First-principles data

Within PBEsol on r2SCAN geometries, Pt diffusion via vacancies in zirconium disilicide (space group Cmcm) (Si-site substitution with a V_Si partner, c < a < b setting) (remark: not checked against measurements; activation energies built on it missed their lab check) is found to have a migration energy along [001] of 1.82 eV, an upper-bound migration barrier for diffusion in the (010) plane of 1.87 eV, an upper-bound activation energy for migration in three dimensions of 2.33 eV and a highest saddle-point energy for solute jumps, relative to the most stable solute–vacancy pair of 1.69 eV.

Within RPBE, diffusion of the interstitial N in bulk Al3Sc (remark: the same calculation in r2SCAN missed its lab check) is found to have an E_mig of 0.90 eV.